Calculated properties

1. monoclinic Ag2InNiF8 (space group P2/m), neutral indium-on-silver antisite, supercell of 24 atoms: r2SCAN+rVV10 mean density of states in a window of roughly ±0.4 eV centred on EF 0.018 states/eV per atom, total magnetic moment per cell 4.002 μB, maximum site-projected spin moment 1.767 μB